DFT results

formula	symmetry	system	method	remark	result
Zr4Te5S	C2/m	+3% biaxial strain in the (010) plane	PET-OMAD-S (machine-learned potential)	-	energy relative to the unstrained cell 14.13 meV/atom; mean in-plane stress, positive in tension 2.684 GPa
In2GaAlN4	Amm2	-1% uniaxial strain along [100]	revTPSS	-	energy relative to the unstrained cell 0.960 meV/atom; uniaxial stress, positive in tension -2.007 GPa
SnGeSi8	Imm2	+1% uniaxial strain along [001]	SCAN+rVV10	-	energy relative to the unstrained cell 0.820 meV/atom; uniaxial stress, positive in tension 1.229 GPa
PtAuAg2	R-3m	+1.2% uniaxial strain along [0001]	DFT-PBEsol	doubtful	energy relative to the unstrained cell 1.142 meV/atom
α-Mg2V2O7	-	uniaxial strain ε = -3% along [010]	DFT-r2SCAN	-	energy relative to the unstrained cell 4.796 meV/atom; uniaxial stress, positive in tension -4.325 GPa
tetragonal ordered Cd0.8Zn0.2Se	I-4	biaxial ε_∥ = -3.6%, (001) plane	Stillinger-Weber (force field)	-	energy relative to the unstrained cell 21.57 meV/atom; mean in-plane stress, positive in tension -3.711 GPa
orthorhombic Sr2Pd2Al intermetallic	Fdd2	biaxial ε_∥ = +2%, (001) plane	PET-OMat-S (machine-learned potential)	-	energy relative to the unstrained cell 5.231 meV/atom; mean in-plane stress, positive in tension 1.620 GPa
wurtzite InN	P6_3mc	+3.38% shear, axes [1-100] and [11-20]	r²SCAN+D4	-	energy relative to the unstrained cell 3.112 meV/atom; shear stress 1.903 GPa